crystal, case, method, remark, result
glassy InGaZnO₄, "Ga atom (bonded to 4 O; 3.44 Å from the defect) at an O vacancy holding one H (charge +1; as H on metal; the missing O was bonded to 3 In and 1 Zn; nearest metals Zn at 1.9 Å, In at 2.0 Å, In at 2.4 Å, In at 2.4 Å and Ga at 3.5 Å)", r2SCAN meta-GGA, such values missed their lab check; a learned potential made the glass, quadrupole coupling C_Q of ⁷¹Ga 12.0 MHz; field-gradient asymmetry η 0.37
glassy Ga₂O₃, "Ga atom (bonded to 4 O; 3.77 Å from the defect) at an O vacancy (charge +2; the missing O was bonded to 3 Ga; nearest metals Ga at 1.7 Å, Ga at 2.0 Å, Ga at 2.0 Å, Ga at 3.0 Å and Ga at 3.5 Å)", LAK on r²SCAN geometries, "such values missed their lab check; a learned potential made the glass; includes a lasting rearrangement of the glass; the sign means little, as η is near 1", quadrupole coupling C_Q of ⁷¹Ga 2.7 MHz